DFT results

| Formula | Symmetry | System | Method | Remark | Result | measured |
|---|---|---|---|---|---|---|
| Ca₂OS | #59 | - | CHGNet 0.3.0 (machine-learned potential) | - | bulk elastic modulus 66 GPa | - |
| Sc₄GeSe₃ | #65 | - | hybrid DFT (HSE06) | - | E_f -1.6 eV per atom | - |
| Nb3B4 | Immm | - | DFT (PBEsol) | - | near-Fermi-level density of states (DOS, window half-width ≈ 0.2 eV) 0.287 states/eV per atom | - |
| RhCoRu₂Ni₂ | #8 | - | MS-PBEl | - | calculated VBM–CBM gap 0.0 eV | - |
| Mg2Y3In | P-3m1 | - | DFT (PBEsol) | - | V/N 26 Å3/atom | - |
| MnFe₂Pt₉ | #123 | - | HSE03 | not the ground state | near-Fermi-level density of states (DOS, window half-width ≈ 0.4 eV) 0.422 states/eV per atom; spin polarization around the Fermi energy 4.35 %; largest atomic spin magnetic moment 4.348 μ_B | - |
| CsLiHgTe₂ | #119 | - | AM05 | - | θD from elastic constants 145.2 K | - |
| TlVF₈ | #38 | +2% uniaxial strain along [001] | DFT (PBEsol) | doubtful | orientationally averaged effective hole mass (harmonic average) 0.892 m0 | - |
| alpha-SnSe | - | +2.4% shear strain between [100] and [010] | DD-RSH-CAM | - | photon energy at which the absorption coefficient reaches 10 μm⁻¹ 1.615 eV; reflectance (589 nm) 47.51 %; refractive index at a wavelength of 589 nm 4.891; extinction coefficient k at 589 nm 1.601; refractive index at a wavelength of 193 nm 1.018; extinction coefficient k at 193 nm 2.336 | unstrained SnSe (orthorhombic distorted rock salt, Pnma): refractive index 3.9 (300 K) |
| LaCo₂Zn₂ | #139 | - | hybrid DFT (HSE06) | doubtful: a missing or small moment may come from starting with too little spin, or none | near-Fermi-level density of states (DOS, window half-width ≈ 0.2 eV) 0.562 states/eV per atom; elastic stiffness constant C11 78.09 GPa; elastic stiffness constant C12 107.6 GPa; elastic stiffness constant C13 83.43 GPa; elastic stiffness constant C33 159.1 GPa; elastic stiffness constant C44 37.62 GPa | - |
| CdMnSe₂ | #8 | +1.6% biaxial strain in the (001) plane | PET-OMat-S (machine-learned potential) | - | V/N 28 Å3/atom | - |
| Ba6MgAg | I4/mmm | - | DFT (PBEsol) | - | elastic stiffness constant C33 19.96 GPa; elastic stiffness constant C44 9.73 GPa; Voigt-Reuss-Hill Poisson ratio ν_VRH 0.224; polycrystalline longitudinal sound velocity 2.378 km/s; transverse acoustic velocity vT in polycrystalline form 1.419 km/s; θD from elastic constants 129.7 K | - |